DFT results

According to PET-MAD-S 1.6 (machine-learned potential), a (100)-oriented surface of Ag-Cu-Sn compound Ag<sub>2</sub>CuSn (Pmmn) (film 4.7 angstroms in thickness) has a surface energy σ of 0.76 J/m².